Calculated properties

| Formula | Case | Method | Remark | Result |
|---|---|---|---|---|
| surface product of Ru(CpEt)2 + O-H* → O-Ru(CpEt)* + HCpEt on a-HfO2 with 6.7 OH sites per square nanometer | H2 adsorbed, 1.19 nm² of surface per supercell | rev-vdW-DF2//r²SCAN+rVV10 | not checked against measurements; one patch of a glass that a learned potential made; the adsorbed molecule has a nearly broken bond; the reference surface relaxed to a lower form | molecular adsorption energy (negative if bound) -0.17 eV |
| H-terminated Si(110) (apart from the reaction site) | band of the symmetric Si-Cl stretch of Cl bonded to Si (mixed with the Si-Si stretch of SiH bonded to two Cl and Si; one mode per cell) at the reacting site after the step SiH2Cl2(g) → SiHCl2* + H* (at two bonded surface atoms (bare Si and bare Si)), computational cell 1.3 nm² in area | rev-vdW-DF2 | the product may have lower forms | harmonic wavenumber 506 cm-1 |